Simulation summary

- Nb2Ru3Al (Cmmm, #65): r²SCAN+SOC computed VBM–CBM gap 0.0 eV
- GaPSSe3 (P1, #1), biaxial ε∥ = +1%, (001) plane: HISS computed VBM–CBM gap 3.0 eV
- LaAuPb (P63mc, #186): LDA computed VBM–CBM gap 0.0 eV
- Si2Se3 (R-3m, #166): vdW-DF-cx computed VBM–CBM gap 0.0 eV
- SnPt2S4Se2 (P3m1), -1.5% uniaxial strain along [1-100]: MVS computed VBM–CBM gap 1.1 eV
- InAl3P3Sb (Pmm2, #25), under biaxial strain of +3% in the (001) plane, other dimensions fixed: BLYP computed VBM–CBM gap 1.1 eV
- Li2CaPbBr6 (R3, #146): HSE06 computed VBM–CBM gap 4.6 eV
- Sr2Au3Ge (R-3m), -1.5% biaxial strain in the (0001) plane: HISS computed VBM–CBM gap 0.0 eV